Relaxed structures from a DFT study of these cases:
- an O vacancy with added 2 H near the interface of monoclinic HfO2(001) on amorphous SiO2
- an O vacancy near the interface of monoclinic HfO2(001) on amorphous SiO2

They can include metastable forms and reference structures, such as a clean host or a free molecule. Learned potentials proposed many of the starting structures, and made any amorphous part.

A periodic cell (H2Hf50O177Si39), relaxed in r2SCAN:
268
Lattice="11.4649 0 0 0.1224 11.5557 0 0 0 26.6217" pbc="T T T"
O 10.495 1.837 0.101
O 0.535 4.078 0.055
O 2.893 8.629 0.13
O 7.925 8.83 0.105
O 3.449 11.306 0.087
O 1.171 6.729 0.199
O 6.129 4.143 0.297
O 2.784 2.282 0.513
O 9.646 5.291 0.537
O 0.591 9.307 0.512
O 7.451 0.204 0.681
Hf 5.662 11.376 0.656
O 5.442 6.944 0.863
Hf 3.517 6.752 0.996
Hf 10.002 9.008 0.96
Hf 0.784 2.236 1.222
Hf 7.736 4.504 1.227
Hf 9.124 0.804 1.41
Hf 4.721 3.167 1.397
Hf 0.132 5.581 1.586
Hf 2.436 10.092 1.584
O 3.58 4.856 1.742
Hf 6.804 8.011 1.682
O 1.208 0.315 1.776
O 8.302 2.699 1.789
O 5.759 9.693 1.84
O 10.628 7.354 1.998
O 5.49 1.409 2.375
O 10.156 10.694 2.406
O 0.917 3.772 2.548
O 7.751 6.172 2.457
O 3.299 8.337 2.619
O 10.823 1.754 2.735
O 8.618 8.69 2.71
O 6.292 4.034 2.818
O 1.689 6.273 2.808
O 3.849 10.955 2.812
O 10.343 5.125 3.24
O 8.208 0.594 3.324
O 3.568 2.856 3.251
O 1.248 9.736 3.281
O 5.992 7.643 3.573
H 6.637 11.206 3.575
Hf 0.253 0.027 3.651
Hf 7.157 2.34 3.701
Hf 2.623 4.607 3.705
Hf 9.467 6.957 3.702
Hf 4.808 9.292 3.847
Hf 3.985 1.038 4.053
Hf 1.74 7.923 4.143
Hf 8.826 10.288 4.075
O 6.638 10.41 4.135
Hf 10.867 3.355 4.165
Hf 6.327 5.694 4.192
O 1.938 0.817 4.408
O 4.319 5.436 4.449
O 8.86 3.077 4.497
O 11.186 7.567 4.57
O 5.886 1.358 5.029
O 10.608 10.559 5.046
O 1.312 3.625 5.108
O 8.231 5.936 5.105
O 3.579 8.214 5.179
O 11.14 1.473 5.338
O 4.32 10.8 5.347
O 6.602 3.802 5.383
O 2.046 6.058 5.415
O 8.896 8.445 5.361
H 5.855 9.011 5.712
O 3.591 2.038 5.924
O 1.344 8.956 5.943
O 8.288 11.176 5.929
O 10.497 4.376 5.973
O 5.957 6.539 6.099
Hf 1.59 1.727 6.298
Hf 6.279 10.829 6.318
Hf 8.473 4.082 6.354
Hf 3.917 6.336 6.393
Hf 10.841 8.602 6.363
Hf 9.886 0.416 6.713
Hf 5.327 2.714 6.715
Hf 3.117 9.635 6.749
Hf 0.774 5.048 6.796
Hf 7.649 7.412 6.821
O 2.136 11.429 7.042
O 8.93 2.22 7.1
O 4.342 4.498 7.122
O 11.315 6.843 7.239
O 10.866 10.268 7.638
O 6.192 0.989 7.66
O 1.645 3.334 7.721
O 8.55 5.668 7.772
O 4.002 7.926 7.779
O 0.087 1.275 7.946
O 4.844 10.434 7.908
O 7.007 3.616 7.992
O 2.439 5.896 8.046
O 9.35 8.178 8.029
O 8.834 0.09 8.526
O 2.011 9.285 8.511
O 4.293 2.41 8.55
O 11.143 4.692 8.629
O 6.675 7.051 8.693
Hf 7.895 1.864 8.9
Hf 1.079 11.093 8.874
Hf 3.325 4.183 8.975
Hf 5.676 8.79 8.979
Hf 10.223 6.502 9.073
Hf 4.713 0.566 9.281
Hf 9.354 9.828 9.343
Hf 0.154 2.878 9.374
Hf 7.1 5.2 9.431
Hf 2.494 7.537 9.459
O 2.71 0.225 9.656
O 5.092 4.892 9.848
O 7.384 9.517 9.759
O 9.625 2.433 9.857
O 0.524 7.088 9.919
O 11.241 10.108 10.192
O 6.594 0.824 10.254
O 2.022 3.151 10.303
O 8.96 5.364 10.404
O 4.415 7.709 10.413
O 0.459 0.969 10.537
O 7.32 3.285 10.533
O 5.123 10.234 10.527
O 2.824 5.575 10.638
O 9.679 7.897 10.729
O 4.319 1.592 11.064
O 2.102 8.835 11.109
O 8.959 10.945 11.139
O 11.25 3.843 11.264
Hf 2.314 1.19 11.52
O 6.71 6.106 11.521
Hf 9.209 3.611 11.591
Hf 4.702 5.907 11.632
Hf 7.055 10.445 11.625
Hf 0.107 8.236 11.707
Hf 6.127 2.179 11.793
Hf 10.746 11.517 11.825
Hf 3.843 9.453 11.911
Hf 1.553 4.569 12.034
Hf 8.411 7.013 12.381
O 7.532 8.746 12.394
O 3.025 11.135 12.365
O 4.999 3.831 12.484
O 1.46 6.864 12.567
O 10.998 9.82 12.708
O 9.635 1.641 12.792
O 2.534 2.866 12.846
O 7.204 0.654 12.886
O 7.604 3.059 13.048
O 4.001 7.703 13.018
O 0.689 0.645 13.139
O 9.356 4.917 13.097
O 5.457 10.482 13.1
O 10.483 7.056 13.173
O 3.283 5.378 13.275
Si 3.991 3.076 13.544
O 4.769 1.57 13.611
Si 8.248 1.692 13.648
Si 2.708 6.869 13.595
O 0.48 4.767 13.663
Si 10.59 5.57 13.943
Si 5.026 0.023 14.251
O 1.594 9.809 14.263
O 8.079 6.908 14.365
Si 0.83 11.28 14.459
O 3.881 3.502 15.054
O 2.282 7.384 15.074
O 3.927 10.994 15.095
O 10.785 11.025 15.052
O 8.202 1.664 15.272
O 6.133 0.232 15.397
O 10.413 5.385 15.546
Si 1.586 8.78 15.532
O 8.933 9.126 15.536
O 1.526 0.405 15.706
Si 8.222 7.665 15.763
O 11.495 8.622 15.922
Si 10.334 9.77 15.989
Si 6.89 1.375 16.235
Si 2.892 11.101 16.313
O 5.998 2.73 16.427
O 6.76 7.84 16.41
Si 4.603 3.574 16.483
O 2.407 9.583 16.693
O 4.778 5.151 16.77
O 9.043 6.92 16.981
Si 10.262 5.867 17.08
O 3.53 2.959 17.513
O 10.233 10.307 17.495
O 3.414 0.302 17.574
O 0.163 6.58 17.58
O 7.211 0.775 17.702
O 4.569 7.706 17.656
Si 6.082 8.311 17.78
Si 4.206 6.141 17.924
O 6.321 9.898 17.859
O 2.627 5.977 18.119
O 10.015 4.701 18.225
Si 3.081 1.68 18.372
O 1.505 1.698 18.694
Si 7.036 11.073 18.712
Si 1.216 6.366 18.779
Si 10.069 10.569 19.066
O 6.656 7.695 19.183
O 4.984 5.656 19.256
O 10.746 0.36 19.445
O 8.472 10.672 19.371
O 1.365 7.713 19.642
O 3.984 1.728 19.694
Si 10.716 4.381 19.686
O 0.664 5.176 19.725
Si 0.385 1.463 19.845
O 10.762 9.367 19.913
O 5.952 11.376 19.87
O 11.014 2.829 19.975
Si 6.148 6.432 20.056
O 7.393 5.457 20.328
Si 0.745 8.916 20.498
O 1.826 10.136 20.455
Si 4.828 0.783 20.686
O 9.806 4.858 20.941
O 1.185 1.01 21.205
O 5.848 1.71 21.515
O 5.473 6.822 21.489
Si 8.337 5.009 21.562
Si 2.203 11.248 21.589
O 3.809 11.551 21.562
O 5.216 4.19 21.982
O 0.57 8.482 22.056
O 7.75 3.592 22.153
Si 6.247 3 22.376
Si 5.034 5.695 22.568
O 8.309 6.179 22.71
O 1.727 10.617 23.029
O 3.549 5.839 23.123
Si 0.77 9.332 23.417
O 6.059 2.478 23.908
O 6.006 5.805 23.859
Si 7.394 6.583 24.002
O 10.798 9.802 23.969
O 10.13 0.694 24.327
O 7.115 8.148 24.253
O 11.258 2.976 24.412
O 1.708 4.707 24.375
O 8.295 10.392 24.489
O 3.532 1.421 24.589
Si 3.225 5.184 24.58
O 1.372 8.409 24.602
O 10.694 5.483 24.758
Si 9.819 10.757 24.805
Si 4.806 2.426 24.907
O 4.129 3.881 24.938
Si 0.334 4.356 25.067
Si 11.097 1.604 25.203
O 8.13 6.005 25.334
Si 7.279 9.401 25.283
O 1.127 1.05 25.668
O 3.473 6.223 25.736
O 5.948 10.201 25.678
Si 9.679 6.2 25.785
Si 2.758 1.077 25.976
O 10.125 7.715 25.996
Si 1.399 8.218 26.203
O 5.22 1.81 26.372
O 9.973 10.765 26.425

A periodic cell (H2Hf50O177Si39), relaxed in r2SCAN:
268
Lattice="11.4649 0 0 0.1224 11.5557 0 0 0 26.6217" pbc="T T T"
O 0.523 4.068 0.034
O 10.483 1.822 0.085
O 2.871 8.63 0.077
O 7.94 8.838 0.12
O 3.442 11.308 0.072
O 1.157 6.722 0.181
O 6.138 4.159 0.286
O 2.768 2.284 0.495
O 9.652 5.284 0.53
O 0.582 9.304 0.493
O 7.438 0.252 0.605
O 5.447 7.035 0.739
Hf 5.664 11.398 0.711
Hf 3.542 6.777 0.948
Hf 9.994 9.013 0.971
Hf 0.77 2.223 1.202
Hf 7.751 4.482 1.219
Hf 9.109 0.779 1.386
Hf 4.72 3.185 1.377
Hf 2.408 10.089 1.534
Hf 0.132 5.575 1.566
O 3.611 4.891 1.739
Hf 6.826 7.978 1.68
O 1.187 0.304 1.752
O 8.303 2.679 1.79
O 5.907 9.741 1.935
O 10.633 7.349 1.988
O 5.476 1.44 2.359
O 7.745 6.156 2.44
O 10.123 10.686 2.38
O 0.911 3.764 2.525
O 3.299 8.356 2.558
O 10.808 1.741 2.721
O 8.619 8.658 2.733
O 3.879 10.961 2.74
O 6.292 4.011 2.805
O 1.684 6.27 2.798
O 3.546 2.844 3.222
O 10.33 5.114 3.217
O 8.121 0.542 3.273
O 1.246 9.729 3.25
O 5.878 7.56 3.486
Hf 0.335 11.552 3.631
Hf 7.133 2.283 3.68
Hf 2.618 4.604 3.68
Hf 9.499 6.964 3.7
Hf 4.85 9.344 3.76
Hf 3.982 1.034 4.025
Hf 10.86 3.35 4.133
Hf 1.775 7.928 4.11
Hf 8.668 10.299 4.102
Hf 6.314 5.675 4.154
O 1.936 0.781 4.386
O 8.854 3.035 4.485
O 4.317 5.373 4.464
O 6.68 9.943 4.54
O 11.223 7.554 4.554
O 5.869 1.309 5.036
O 10.552 10.555 5.017
O 1.309 3.627 5.085
O 8.219 5.939 5.089
O 3.648 8.218 5.144
O 11.15 1.476 5.315
O 4.353 10.738 5.311
O 6.6 3.776 5.37
O 2.057 6.066 5.398
O 8.95 8.399 5.401
O 3.591 2.037 5.898
O 10.495 4.391 5.933
O 1.364 8.968 5.894
O 8.289 11.295 5.929
O 5.957 6.562 6.038
Hf 1.593 1.725 6.268
Hf 8.478 4.068 6.313
Hf 10.867 8.605 6.34
Hf 3.918 6.332 6.359
Hf 6.298 10.883 6.366
Hf 9.904 0.441 6.673
Hf 5.316 2.727 6.695
Hf 3.127 9.64 6.703
Hf 0.777 5.047 6.768
Hf 7.688 7.364 6.773
H 6.06 8.887 6.788
O 2.118 11.427 7.012
O 8.974 2.263 7.12
O 4.364 4.517 7.127
O 11.33 6.842 7.227
O 10.851 10.287 7.6
O 6.214 1.057 7.664
O 1.661 3.338 7.701
O 8.553 5.694 7.716
O 3.95 7.915 7.78
O 0.104 1.288 7.933
O 4.696 10.544 7.911
O 7.022 3.652 7.973
O 2.43 5.891 8.033
O 9.385 8.167 8.071
O 8.854 0.143 8.512
O 4.295 2.428 8.543
O 1.978 9.278 8.477
O 11.144 4.681 8.595
O 6.65 7.085 8.598
Hf 5.62 8.843 8.794
Hf 1.105 11.098 8.847
Hf 7.904 1.905 8.89
Hf 3.326 4.196 8.961
Hf 10.247 6.49 9.07
Hf 4.751 0.586 9.28
Hf 9.357 9.892 9.25
Hf 0.167 2.879 9.355
Hf 7.101 5.221 9.38
Hf 2.487 7.547 9.435
O 2.727 0.224 9.66
O 5.108 4.932 9.838
O 9.64 2.421 9.882
O 0.522 7.093 9.924
O 7.46 9.129 9.977
O 11.2 10.118 10.129
O 6.629 0.839 10.262
O 2.025 3.162 10.292
O 8.959 5.301 10.306
O 4.42 7.748 10.389
H 7.755 8.292 10.361
O 0.471 0.968 10.522
O 7.308 3.315 10.512
O 5.239 10.226 10.483
O 2.838 5.59 10.627
O 9.667 7.791 10.815
O 4.333 1.61 11.063
O 2.092 8.854 11.088
O 8.927 10.943 11.072
O 11.26 3.878 11.247
Hf 2.323 1.194 11.509
O 6.75 6.201 11.514
Hf 9.216 3.638 11.556
Hf 4.725 5.951 11.6
Hf 0.093 8.219 11.718
Hf 7.066 10.449 11.714
Hf 6.14 2.195 11.782
Hf 3.855 9.46 11.838
Hf 10.728 11.533 11.777
Hf 1.564 4.583 12.02
O 3.05 11.138 12.34
O 5.025 3.863 12.467
Hf 8.428 7.018 12.531
O 1.463 6.866 12.551
O 7.625 8.809 12.556
O 10.983 9.837 12.655
O 9.65 1.634 12.787
O 2.553 2.888 12.83
O 7.223 0.662 12.898
O 7.637 3.074 13.026
O 3.992 7.757 12.998
O 0.686 0.629 13.109
O 9.385 4.968 13.065
O 5.45 10.508 13.102
O 3.314 5.414 13.252
O 10.508 7.097 13.295
Si 4.01 3.116 13.525
O 4.795 1.609 13.6
Si 8.27 1.708 13.645
Si 2.716 6.895 13.576
O 0.502 4.773 13.668
Si 10.616 5.569 13.974
Si 5.014 0.062 14.246
O 1.569 9.8 14.243
Si 0.799 11.267 14.432
O 8.064 6.856 14.475
O 3.89 3.535 15.038
O 10.749 11.001 15.009
O 2.28 7.391 15.058
O 3.89 11.08 15.071
O 8.2 1.685 15.267
O 6.127 0.245 15.392
Si 1.59 8.787 15.525
O 10.392 5.327 15.565
O 8.938 9.095 15.591
O 1.466 0.39 15.701
Si 8.236 7.641 15.857
O 11.511 8.642 15.966
Si 10.335 9.777 16.002
Si 6.885 1.392 16.227
Si 2.863 11.129 16.3
O 5.993 2.747 16.417
Si 4.6 3.593 16.475
O 6.777 7.817 16.494
O 2.438 9.592 16.664
O 4.782 5.167 16.775
O 9.08 6.895 17.047
Si 10.284 5.821 17.102
O 3.525 2.972 17.499
O 10.239 10.374 17.485
O 3.373 0.324 17.57
O 0.209 6.518 17.551
O 7.206 0.796 17.695
O 4.563 7.719 17.691
Si 6.069 8.335 17.83
Si 4.226 6.146 17.946
O 6.309 9.924 17.857
O 2.655 5.957 18.165
O 10.034 4.677 18.264
Si 3.066 1.704 18.373
O 1.493 1.742 18.709
Si 7.032 11.097 18.708
Si 1.231 6.358 18.786
Si 10.068 10.604 19.061
O 6.639 7.753 19.246
O 5.032 5.66 19.259
O 8.469 10.696 19.361
O 10.742 0.391 19.461
O 1.353 7.735 19.602
O 3.978 1.739 19.689
Si 10.727 4.394 19.736
O 0.669 5.198 19.761
Si 0.387 1.483 19.871
O 10.759 9.389 19.888
O 5.949 11.394 19.866
O 11.023 2.846 20.045
Si 6.16 6.459 20.088
O 7.416 5.5 20.352
O 1.824 10.145 20.443
Si 0.739 8.929 20.474
Si 4.822 0.796 20.686
O 9.816 4.887 20.981
O 1.194 1.013 21.216
O 5.845 1.722 21.512
O 5.461 6.831 21.511
Si 8.341 5.032 21.592
Si 2.203 11.244 21.59
O 3.808 11.554 21.559
O 5.223 4.197 21.979
O 0.554 8.481 22.024
O 7.752 3.604 22.157
Si 6.25 3.008 22.378
Si 5.024 5.694 22.578
O 8.294 6.191 22.746
O 1.712 10.603 23.02
O 3.528 5.821 23.105
Si 0.739 9.323 23.394
O 6.06 2.48 23.906
O 5.985 5.805 23.877
O 10.761 9.792 23.93
Si 7.369 6.589 24.035
O 10.114 0.68 24.309
O 1.684 4.677 24.344
O 7.082 8.15 24.287
O 11.224 2.966 24.395
O 8.259 10.392 24.494
O 3.531 1.413 24.573
Si 3.197 5.162 24.558
O 1.329 8.391 24.575
O 10.676 5.478 24.744
Si 9.792 10.745 24.787
Si 4.801 2.42 24.899
O 4.116 3.872 24.924
Si 0.31 4.343 25.048
Si 11.08 1.591 25.185
Si 7.256 9.406 25.314
O 8.115 6.008 25.36
O 1.118 1.05 25.644
O 3.437 6.205 25.709
O 5.922 10.181 25.746
Si 9.675 6.202 25.782
Si 2.751 1.077 25.96
O 10.127 7.714 25.991
Si 1.371 8.206 26.176
O 5.207 1.819 26.37
O 9.965 10.752 26.404

A periodic cell (H2Hf50O177Si39), relaxed in r2SCAN:
268
Lattice="11.4649 0 0 0.1224 11.5557 0 0 0 26.6217" pbc="T T T"
O 0.528 4.078 0.038
O 10.484 1.833 0.092
O 2.869 8.643 0.086
O 7.943 8.839 0.123
O 3.439 11.314 0.078
O 1.157 6.736 0.183
O 6.124 4.166 0.262
O 2.762 2.289 0.491
O 9.66 5.292 0.53
O 0.579 9.318 0.494
O 7.435 0.261 0.62
Hf 5.657 11.403 0.728
O 5.428 7.041 0.761
Hf 3.518 6.785 0.96
Hf 9.997 9.016 0.962
Hf 0.77 2.233 1.21
Hf 7.738 4.511 1.188
Hf 9.107 0.792 1.391
Hf 4.705 3.198 1.358
Hf 2.412 10.1 1.549
Hf 0.134 5.584 1.571
O 3.594 4.892 1.729
Hf 6.817 7.986 1.678
O 1.184 0.315 1.766
O 8.3 2.708 1.77
O 10.631 7.356 1.987
O 5.929 9.757 1.963
O 5.481 1.462 2.344
O 7.752 6.174 2.423
O 10.114 10.69 2.386
O 0.909 3.772 2.531
O 3.301 8.376 2.568
O 10.806 1.746 2.734
O 8.62 8.67 2.725
O 3.898 10.971 2.736
O 6.282 4.051 2.777
O 1.694 6.281 2.793
O 3.548 2.851 3.215
O 10.338 5.125 3.225
O 8.122 0.563 3.287
O 1.232 9.742 3.255
O 5.9 7.579 3.503
Hf 0.223 0.013 3.645
Hf 7.133 2.345 3.631
Hf 2.622 4.612 3.684
Hf 9.495 6.966 3.704
Hf 4.861 9.341 3.792
Hf 4.012 1.046 4.017
Hf 10.865 3.362 4.145
Hf 1.776 7.937 4.119
Hf 8.673 10.285 4.052
Hf 6.319 5.69 4.165
O 1.954 0.792 4.378
O 8.856 3.037 4.485
O 4.32 5.379 4.459
O 11.215 7.558 4.557
O 6.699 9.974 4.577
O 5.915 1.363 5.01
O 10.489 10.613 5.048
O 1.32 3.631 5.09
O 8.228 5.95 5.079
O 3.635 8.189 5.139
O 11.185 1.49 5.332
O 4.333 10.763 5.31
O 6.609 3.807 5.361
O 2.053 6.064 5.4
O 8.948 8.446 5.393
H 7.716 0.778 5.669
O 3.621 2.038 5.886
O 10.498 4.391 5.94
O 1.358 8.974 5.892
O 8.235 11.483 5.918
O 5.956 6.571 6.043
Hf 1.642 1.72 6.27
Hf 8.479 4.098 6.322
Hf 10.873 8.589 6.349
Hf 3.92 6.327 6.365
Hf 6.187 10.754 6.433
Hf 10.025 0.471 6.74
Hf 5.341 2.725 6.702
Hf 3.159 9.611 6.713
Hf 0.789 5.038 6.778
Hf 7.647 7.442 6.785
O 2.117 11.425 7.019
O 8.976 2.252 7.104
O 4.372 4.508 7.124
O 11.331 6.833 7.23
O 10.876 10.275 7.614
O 6.215 1.021 7.657
O 1.663 3.32 7.707
O 8.541 5.694 7.735
O 3.935 7.883 7.807
O 4.617 10.557 7.949
O 0.106 1.277 7.95
O 7.026 3.631 7.97
O 2.425 5.867 8.038
O 9.387 8.175 8.062
O 8.867 0.126 8.502
O 4.303 2.415 8.535
O 1.977 9.257 8.483
O 11.145 4.675 8.602
O 6.652 7.081 8.63
Hf 5.614 8.831 8.785
Hf 7.91 1.893 8.89
Hf 1.149 11.074 8.868
Hf 3.341 4.181 8.966
Hf 10.238 6.487 9.066
Hf 4.775 0.57 9.292
Hf 9.392 9.883 9.271
Hf 0.176 2.881 9.375
Hf 7.11 5.223 9.384
Hf 2.487 7.528 9.451
O 2.738 0.223 9.683
O 5.112 4.921 9.839
O 9.645 2.417 9.878
O 0.516 7.081 9.931
O 7.464 9.162 9.939
O 11.224 10.112 10.146
O 6.652 0.832 10.271
O 2.033 3.157 10.301
O 8.967 5.312 10.329
H 7.74 8.319 10.327
O 4.401 7.731 10.41
O 0.479 0.966 10.534
O 7.319 3.309 10.512
O 5.234 10.226 10.502
O 2.839 5.576 10.63
O 9.666 7.82 10.793
O 4.345 1.615 11.068
O 2.091 8.861 11.092
O 8.942 10.942 11.077
O 11.265 3.869 11.254
Hf 2.334 1.193 11.521
O 6.751 6.187 11.512
Hf 9.219 3.634 11.563
Hf 4.725 5.951 11.6
Hf 0.099 8.225 11.716
Hf 7.065 10.457 11.704
Hf 6.147 2.197 11.787
Hf 10.738 11.534 11.791
Hf 3.858 9.458 11.851
Hf 1.573 4.581 12.028
O 3.06 11.14 12.36
O 5.032 3.86 12.476
Hf 8.43 7.015 12.509
O 7.613 8.797 12.52
O 1.47 6.872 12.553
O 10.987 9.836 12.668
O 9.656 1.636 12.792
O 2.56 2.888 12.84
O 7.23 0.661 12.902
O 7.642 3.073 13.032
O 3.997 7.762 13.019
O 0.694 0.634 13.121
O 9.386 4.96 13.073
O 5.463 10.505 13.111
O 3.315 5.417 13.254
O 10.507 7.091 13.273
Si 4.019 3.111 13.533
O 4.798 1.603 13.611
Si 8.274 1.708 13.65
Si 2.719 6.898 13.582
O 0.504 4.777 13.671
Si 10.617 5.571 13.97
Si 5.022 0.056 14.254
O 1.574 9.804 14.253
Si 0.81 11.272 14.443
O 8.069 6.871 14.459
O 3.9 3.542 15.043
O 10.759 11.012 15.02
O 2.274 7.389 15.065
O 3.905 11.061 15.085
O 8.207 1.687 15.273
O 6.135 0.247 15.4
Si 1.589 8.787 15.532
O 10.398 5.342 15.565
O 8.938 9.109 15.58
O 1.483 0.394 15.708
Si 8.238 7.652 15.843
O 11.507 8.646 15.967
Si 10.335 9.784 16.003
Si 6.892 1.394 16.233
Si 2.873 11.122 16.309
O 6.001 2.75 16.423
Si 4.607 3.595 16.481
O 6.78 7.823 16.487
O 2.434 9.589 16.675
O 4.788 5.168 16.787
O 9.083 6.911 17.036
Si 10.286 5.837 17.101
O 3.529 2.97 17.499
O 10.23 10.374 17.488
O 3.381 0.32 17.579
O 0.211 6.53 17.556
O 7.211 0.8 17.702
O 4.57 7.722 17.692
Si 6.077 8.338 17.827
O 6.316 9.926 17.859
Si 4.229 6.15 17.953
O 2.657 5.964 18.172
O 10.031 4.695 18.265
Si 3.069 1.703 18.373
O 1.495 1.742 18.706
Si 7.033 11.1 18.713
Si 1.233 6.366 18.79
Si 10.067 10.608 19.064
O 6.647 7.755 19.244
O 5.031 5.669 19.271
O 8.469 10.701 19.371
O 10.742 0.395 19.46
O 1.356 7.741 19.612
O 3.977 1.745 19.693
Si 10.726 4.402 19.734
O 0.668 5.206 19.764
Si 0.387 1.489 19.866
O 10.76 9.394 19.89
O 5.946 11.396 19.869
O 11.022 2.853 20.034
Si 6.164 6.466 20.093
O 7.42 5.508 20.362
O 1.825 10.153 20.448
Si 0.739 8.937 20.478
Si 4.822 0.802 20.687
O 9.817 4.888 20.986
O 1.193 1.023 21.215
O 5.847 1.729 21.509
O 5.469 6.841 21.519
O 3.685 0.007 21.564
Si 8.344 5.035 21.6
Si 2.202 11.255 21.592
O 5.222 4.206 21.98
O 0.55 8.494 22.031
O 7.751 3.609 22.163
Si 6.248 3.014 22.377
Si 5.027 5.702 22.581
O 8.3 6.19 22.76
O 1.709 10.619 23.023
O 3.532 5.832 23.11
Si 0.737 9.339 23.398
O 6.051 2.485 23.904
O 5.987 5.804 23.883
O 10.759 9.809 23.939
Si 7.369 6.589 24.044
O 10.102 0.696 24.318
O 1.682 4.699 24.346
O 7.081 8.15 24.296
O 11.234 2.97 24.401
O 8.254 10.398 24.501
O 3.521 1.415 24.571
Si 3.197 5.174 24.563
O 1.33 8.408 24.579
O 10.671 5.479 24.743
Si 9.785 10.758 24.793
Si 4.793 2.422 24.895
O 4.104 3.874 24.927
Si 0.312 4.351 25.051
Si 11.079 1.597 25.192
Si 7.253 9.409 25.32
O 8.111 6.009 25.376
O 1.112 1.044 25.649
O 3.441 6.214 25.717
Si 9.678 6.207 25.783
O 5.921 10.18 25.765
Si 2.746 1.078 25.959
O 10.128 7.721 25.983
Si 1.371 8.222 26.179
O 5.199 1.819 26.365
O 9.959 10.766 26.41
